First-principles data

LaPbPd<sub>6</sub> (Fm-3m) / r2SCAN / density 11.60 g/cc / energy of cohesion 4.47 eV per atom / total DOS at the Fermi energy 0.255 per eV per atom
Y2HfOs6 (R-3m) / PBE / density 15.64 g/cc / energy relative to the most stable decomposition products 51 meV/atom / energy of cohesion 7.54 eV per atom / total DOS at the Fermi energy 0.87 per eV per atom
Gd(OH)3 (Cmc21) / r²SCAN+rVV10 / density 5.75 g/cc / energy relative to the most stable decomposition products 35 meV/atom / energy of cohesion 4.91 eV per atom [expt.: Gd(OH)3 (P63/m): density = 5.56 g/cm³]
KTlCl4 (I41/a) / r²SCAN+rVV10 / density 3.62 g/cc / energy relative to the most stable decomposition products -5 meV/atom / energy of cohesion 2.82 eV per atom
BaO<sub>6</sub>Os<sub>2</sub> (P-31m) / r2SCAN / density 7.42 g/cc / energy of cohesion 5.59 eV per atom
Gd3ScO6 (R-3) / r2SCAN / density 6.93 g/cc / energy relative to the most stable decomposition products -2 meV/atom / energy of cohesion 7.08 eV per atom
CHf<sub>2</sub>N<sub>4</sub> (P-3m1) / r²SCAN+rVV10 / density 8.27 g/cc / energy of cohesion 7.09 eV per atom
MnIn3P3Se (R3m) / r2SCAN / density 4.62 g/cc / energy relative to the most stable decomposition products 24 meV/atom / energy of cohesion 3.38 eV per atom